| compound | space group | case | theory | remark | result |
|---|---|---|---|---|---|
| TiTaNbN3 | Imm2 | - | DFT-PBEsol | - | volume 10 Å³ per atom |
| Zr2P2ClBr | - | ultrathin sheet | DFT-HSE06 | doubtful: the step to a band edge, which was taken from another method's bands, may not hold here | calculated smallest direct gap 1.371 eV |